Calculated properties

formula; theory; remark; work of separation [J/m²]
the (44-83) twin boundary in WC-type TaN; DFT-PBEsol; "not checked against measurements; a lower structure may exist; may not be converged; the cut leaves faces that lie above the crystal's plain ones"; 4.45